DFT results

scalar-relativistic Hartree-Fock run on Zr–Tl pair (neutral atoms, isolated), head-on approach along the lowest potential curve found, at the stated c.m. energy (remark: not checked against measurements; lacks spin-orbit coupling, which matters here) finished: distance of closest approach (at 1 eV) = 2.362 Å, distance of closest approach (at 3 eV) = 2.175 Å, distance of closest approach (at 10 eV) = 1.892 Å, distance of closest approach (at 30 eV) = 1.582 Å, distance of closest approach (at 100 eV) = 1.252 Å
scalar-relativistic ωB97M-V run on As–Ru pair (neutral atoms, isolated), head-on approach along the lowest potential curve found, at the stated c.m. energy (remark: not checked against measurements) finished: distance of closest approach (at 1000 eV) = 0.626 Å, distance of closest approach (at 3000 eV) = 0.453 Å
scalar-relativistic ωB97M-V run on Be–Hg pair (neutral atoms, isolated), head-on approach along the lowest potential curve found, at the stated c.m. energy (remark: not checked against measurements) finished: distance of closest approach (at 1 eV) = 2.006 Å, distance of closest approach (at 3 eV) = 1.723 Å, distance of closest approach (at 10 eV) = 1.400 Å, distance of closest approach (at 30 eV) = 1.113 Å, distance of closest approach (at 100 eV) = 0.836 Å, distance of closest approach (at 300 eV) = 0.607 Å
scalar-relativistic LDA run on F–F pair (neutral atoms, isolated), head-on approach along the lowest potential curve found, at the stated c.m. energy (remark: not checked against measurements) finished: distance of closest approach (at 1000 eV) = 0.2796 Å, distance of closest approach (at 3000 eV) = 0.156 Å
scalar-relativistic MP2 run on Nb–Cs pair (neutral atoms, isolated), head-on approach along the lowest potential curve found, at the stated c.m. energy (remark: not checked against measurements; less sure, as one determinant describes the pair poorly) finished: distance of closest approach (at 1 eV) = 2.294 Å, distance of closest approach (at 3 eV) = 2.108 Å, distance of closest approach (at 10 eV) = 1.833 Å
scalar-relativistic PBE0 run on an isolated pair of neutral Zn and Ga atoms, lowest electronic state found, head-on collision, by centre-of-mass energy (remark: not checked against measurements) finished: distance of closest approach (at 1000 eV) = 0.562 Å, distance of closest approach (at 3000 eV) = 0.3926 Å
scalar-relativistic LDA run on Al–Mn pair (neutral atoms, isolated), head-on approach along the lowest potential curve found, at the stated c.m. energy (remark: not checked against measurements) finished: distance of closest approach (at 1 eV) = 1.713 Å, distance of closest approach (at 3 eV) = 1.593 Å, distance of closest approach (at 10 eV) = 1.376 Å, distance of closest approach (at 30 eV) = 1.139 Å, distance of closest approach (at 100 eV) = 0.890 Å, distance of closest approach (at 300 eV) = 0.653 Å
scalar-relativistic CCSD(T) run on O–Ba pair (neutral atoms, isolated), head-on approach along the lowest potential curve found, at the stated c.m. energy (remark: not checked against measurements) finished: distance of closest approach (at 1 eV) = 1.449 Å, distance of closest approach (at 3 eV) = 1.402 Å, distance of closest approach (at 10 eV) = 1.293 Å, distance of closest approach (at 30 eV) = 1.137 Å, distance of closest approach (at 100 eV) = 0.927 Å, distance of closest approach (at 300 eV) = 0.704 Å
scalar-relativistic ωB97M-V run on Ne–Te pair (neutral atoms, isolated), head-on approach along the lowest potential curve found, at the stated c.m. energy (remark: not checked against measurements) finished: distance of closest approach (at 1 eV) = 2.263 Å, distance of closest approach (at 3 eV) = 1.849 Å, distance of closest approach (at 10 eV) = 1.496 Å, distance of closest approach (at 30 eV) = 1.235 Å, distance of closest approach (at 100 eV) = 0.976 Å, distance of closest approach (at 300 eV) = 0.739 Å
scalar-relativistic PBE0 run on an isolated pair of neutral Te and Hg atoms, lowest electronic state found, head-on collision, by centre-of-mass energy (remark: not checked against measurements) finished: distance of closest approach (at 1 eV) = 2.189 Å, distance of closest approach (at 3 eV) = 2.032 Å, distance of closest approach (at 10 eV) = 1.804 Å, distance of closest approach (at 30 eV) = 1.562 Å, distance of closest approach (at 100 eV) = 1.284 Å, distance of closest approach (at 300 eV) = 1.037 Å
scalar-relativistic MP2 run on Ne–Sb pair (neutral atoms, isolated), head-on approach along the lowest potential curve found, at the stated c.m. energy (remark: not checked against measurements) finished: distance of closest approach (at 1 eV) = 2.325 Å, distance of closest approach (at 3 eV) = 1.942 Å, distance of closest approach (at 10 eV) = 1.518 Å, distance of closest approach (at 30 eV) = 1.242 Å, distance of closest approach (at 100 eV) = 0.978 Å, distance of closest approach (at 300 eV) = 0.733 Å
scalar-relativistic r2SCAN run on F–Cr pair (neutral atoms, isolated), head-on approach along the lowest potential curve found, at the stated c.m. energy (remark: not checked against measurements) finished: distance of closest approach (at 1 eV) = 1.318 Å, distance of closest approach (at 3 eV) = 1.273 Å, distance of closest approach (at 10 eV) = 1.165 Å, distance of closest approach (at 30 eV) = 0.993 Å, distance of closest approach (at 100 eV) = 0.754 Å, distance of closest approach (at 300 eV) = 0.566 Å
scalar-relativistic r2SCAN run on Ag–Pt pair (neutral atoms, isolated), head-on approach along the lowest potential curve found, at the stated c.m. energy (remark: not checked against measurements) finished: distance of closest approach (at 300 eV) = 0.984 Å, distance of closest approach (at 1000 eV) = 0.744 Å, distance of closest approach (at 3000 eV) = 0.548 Å
scalar-relativistic MP2 run on Cr–Pd pair (neutral atoms, isolated), head-on approach along the lowest potential curve found, at the stated c.m. energy (remark: not checked against measurements; less sure, as one determinant describes the pair poorly) finished: distance of closest approach (at 1 eV) = 1.832 Å, distance of closest approach (at 3 eV) = 1.700 Å, distance of closest approach (at 10 eV) = 1.482 Å
scalar-relativistic CCSD(T) run on an isolated pair of neutral La atoms, lowest electronic state found, head-on collision, by centre-of-mass energy (remark: not checked against measurements) finished: distance of closest approach (at 1 eV) = 2.202 Å, distance of closest approach (at 3 eV) = 2.107 Å, distance of closest approach (at 10 eV) = 1.917 Å, distance of closest approach (at 30 eV) = 1.665 Å, distance of closest approach (at 300 eV) = 1.033 Å
scalar-relativistic PBE0 run on Zr–Bi pair (neutral atoms, isolated), head-on approach along the lowest potential curve found, at the stated c.m. energy (remark: not checked against measurements; lacks spin-orbit coupling, which matters here) finished: distance of closest approach (at 1 eV) = 2.112 Å, distance of closest approach (at 3 eV) = 2.025 Å, distance of closest approach (at 10 eV) = 1.835 Å, distance of closest approach (at 30 eV) = 1.584 Å, distance of closest approach (at 100 eV) = 1.273 Å